U<sub>2</sub>Pt<sub>2</sub>In (P4/mbm, No. 127) by MS-PBEl (remark: not the ground state) => magnetization M 0.72 μ_B/atom
FeBi<sub>2</sub> (I4/mcm, No. 140), (101) face, slab thickness = 10.9 Å by DFT (PBEsol) => magnetization M 0.77 μ_B/atom
Y<sub>2</sub>Fe<sub>2</sub>CSn<sub>2</sub> (C2/m, No. 12), (010) face, slab thickness = 8.1 Å by r2SCAN meta-GGA => magnetization M 0.65 μ_B/atom
HoRh<sub>2</sub>B<sub>2</sub>C (I4/mmm, No. 139) by r2SCAN meta-GGA (remark: not the ground state) => magnetization M 0.67 μ_B/atom
Fe<sub>2</sub>Co<sub>2</sub>Ge (R-3m, No. 166), (0001) face, slab thickness = 4.1 Å by DFT (PBEsol) => magnetization M 1.61 μ_B/atom
VCr<sub>3</sub>Pt<sub>12</sub> (Im-3m, No. 229) by SCAN+rVV10 => magnetization M 0.69 μ_B/atom
Co4Ni3Pt3 (Cmmm) by DFT (PBEsol) (remark: doubtful: it relaxed to a cell whose proportions differ from the given one's by over 8%) => magnetization M 1.01 μ_B/atom
FePt<sub>8</sub> (I4/mmm, No. 139), (110) face, slab thickness = 11.7 Å by HSE06 hybrid DFT => magnetization M 0.79 μ_B/atom